crystal, space group, method, bulk modulus B [GPa]
Cd2SnO4, Fd-3m, MACE-MPA-0 (machine-learned potential), 113